[r2SCAN] CaCoN (No. 131), (100) surface, Ca2N termination above Co2N, from the bulk band edges: electron affinity (EA) = 2.81 eV
[r2SCAN] UPdSb (P63/mmc), (10-10) surface, ending in PdSb over 2 U: surface formation energy = 1.29 J/m²
[r2SCAN] Ga2GeO5 (No. 58), (011) surface, O termination above GaO2: surface formation energy = 1.28 J/m²
[r2SCAN with HSE06 band edges] Ca2PdO4 (No. 55), Ca vacancy: double acceptor level (-/2-) above E_v = 0.97 eV, double acceptor level (-/2-) below E_c = 1.47 eV
[r2SCAN] Ag2SiO3 (No. 19), neutral O vacancy, lattice site 4a (0.1 0.94 0.96), μ_O at the O-rich limit: unrelaxed formation energy E_f = 4.61 eV, net moment change = 0.0 Bohr magnetons
[HSE06] Sc2Te3 (No. 70), Hf incorporated on the Sc sublattice, Wyckoff position 16g (0.12, 0.12, 0.04): donor level (+/0) above E_v = 0.61 eV, donor ionization energy (+/0) = 0.00 eV
[r2SCAN] SrAl4 (No. 139), Ru at infinite dilution (remark: it replaces Al): enthalpy of solution at saturation = 0.97 eV, solute relaxation volume = -13.1 Å³ per solute atom, binding energy E_b of the most strongly bound adjacent solute–vacancy pair = 0.01 eV
[r2SCAN] SrPdAu4 (P-6m2), (0001) surface, ending in 3 Au over SrPdAu and, on the other side, ending in SrPdAu over 3 Au: mean specific surface energy = 1.08 J/m², tensile surface stress averaged over both faces and all in-plane directions = 1.3 N/m
[HSE06 on a learned potential's paths] Cd8Te7Se (No. 216), Se interstitial migration, path: the easiest: diffusion energy barrier = 0.46 eV
[r2SCAN] Nd10Au3As8O10 (I4/m), (213) surface, ending in Au over As: vacuum work function = 3.75 eV
[r2SCAN+rVV10 with HSE06 band edges] AgCd2AlTe4 (I-42m), Ag vacancy: acceptor ionization energy (0/-) = 0.06 eV, acceptor level (0/-) below E_c = 1.77 eV
[r2SCAN+rVV10] As2Se2S (C2/m), (001) surface, ending in As over Se: mean tensile surface stress (τ_11 + τ_22)/2 = 0.2 N/m
[HSE06] AuSc3O6 (No. 2), (1-10) surface, a half-occupied layer of O termination above O, from the bulk band edges: electron affinity (EA) = 4.51 eV
[r2SCAN with HSE06 band edges] AgCd2GaS4 (I-42m), F on S's site: transition level (+/-) above E_v = 1.89 eV, transition level (+/-) below E_c = 0.21 eV
[r2SCAN with HSE06 band edges] Mg3Al2Si3O12 (Ia-3d), Mn on Mg's site (remark: Its formation energy is below zero at every Fermi level, so either the crystal takes up this defect in bulk, or a competing phase that would limit it isn't listed): ZPL of the conduction-band-to-defect transition (initial charge state +1) = 4.92 eV, reorganisation energy λ for electron capture by a centre of charge +1 = 1.56 eV, average phonon energy for electron capture in charge state +1 = 74 meV, lower limit of the Huang-Rhys parameter for electron capture at q = +1 = 21.1, classical energy barrier to non-radiative electron capture by the defect in charge state +1 = 1.81 eV, E_em (radiative e⁻ capture, initial charge +1) = 3.36 eV
[HSE06] HfZrO4 (No. 7), pair made of Ta incorporated on the Hf sublattice and Ga incorporated on the Hf sublattice, atomically ordered alloy (remark: some electrons of Ga_Hf–Ta_Hf(-5) may be the host's own; Ga_Hf–Ta_Hf(-5) may not be converged; the host may rearrange around Ga_Hf–Ta_Hf(-5); some electrons of Ga_Hf(-3) may be the host's own; the host may rearrange around Ga_Hf(-3); some electrons of Ta_Hf(-4) may be the host's own): association energy (energy cost of separating the pair) for n-type limit, E_F = E_c = -0.83 eV
[r2SCAN+rVV10 with HSE06 band edges] BiInTeS2 (P21/m), Pb on Bi's site: ZPL of the conduction-band-to-defect transition (initial charge state 0) = 1.27 eV, reorganisation energy λ for electron capture by a centre of charge 0 = 0.16 eV, E_em (radiative e⁻ capture, initial charge 0) = 1.12 eV, emission linewidth at 300 K for electron capture by the 0 charge state = 0.21 eV
[r2SCAN] VNi3Al2 (No. 123): calculated bandgap energy = 0.00 eV
[r2SCAN with HSE06 band edges] KNbS2 (P63/mmc), As on S's site, in the growth that favours it most: formation energy with the Fermi level at midgap = 0.69 eV
[DD-RSH-CAM] zinc-blende InP (F-43m), interstitial Pt (remark: further charges may be stable): double donor level (2+/+) above E_v = 0.09 eV, double donor level (2+/+) below E_c = 1.36 eV, donor level (+/0) above E_v = 0.49 eV, donor ionization energy (+/0) = 0.97 eV
[r2SCAN] ZnO, Pt interstitial migration, q=+1, unpaired electrons: 1 (remark: this method missed its lab check): diffusion barrier in the (0 0 1) plane = 0.67 eV
[r2SCAN] In (I4/mmm), (110) surface, ending in half a plane of In over In: surface formation energy = 0.45 J/m² [experimental value: In (I4/mmm): mean surface energy 0.674 J/m² (high temperature, near melting point)]
[r2SCAN] CaFeOSe (No. 62), (001) surface, Ca termination above Se: occupied surface-state level above the bulk VBM = 0.30 eV, mean tensile surface stress (τ_11 + τ_22)/2 = 0.2 N/m
[r2SCAN] CaB3O5(OH) (No. 33), (110) surface, H termination above O and H: occupied surface-state level above the bulk VBM = 1.26 eV, energy of the lowest unoccupied surface state below the CBM = 0.36 eV, mean tensile surface stress (τ_11 + τ_22)/2 = -0.2 N/m
[r2SCAN] nickelphosphide (Ni3P), (100) surface, Ni termination above P: surface formation energy = 1.86 J/m²
[r2SCAN+rVV10] Ag2GeTe3 (Cmc21), (100) surface, ending in AgTe over GeTe: surface formation energy = 0.28 J/m²
[r2SCAN] InF2 (No. 15), (111) surface, F termination above F: mean tensile surface stress (τ_11 + τ_22)/2 = 0.1 N/m
[r2SCAN+rVV10] BaGeSiS4 (No. 11), (10-1) surface, S termination above Ba: mean tensile surface stress (τ_11 + τ_22)/2 = 0.2 N/m
[r2SCAN+rVV10 with HSE06 band edges] K2AuP (Cmcm), interstitial Au, in the growth that favours it most (remark: further charges may be stable): formation energy at the VBM for charge state +1 = 0.75 eV, formation energy at the VBM for charge state -1 = 3.51 eV
[r2SCAN] V6C5 (P3112), dilute Cu solute (remark: it replaces V): enthalpy of solution at saturation = 2.46 eV, solute relaxation volume = 0.8 Å³ per solute atom
[r2SCAN with HSE06 band edges] Mg3WO6 (No. 148), F incorporated on the O sublattice, Wyckoff site 18f, x = 0.02, y = 0.2, z = 0.4, optimal growth conditions for forming this defect (remark: further charges may be stable): formation energy with the Fermi level at midgap = -0.75 eV
[r2SCAN with HSE06 band edges] delafossite CuRhO2, N incorporated on the O sublattice (remark: further charges may be stable): number of unpaired spins in charge state 0 = 1, number of unpaired spins in charge state -1 = 0.00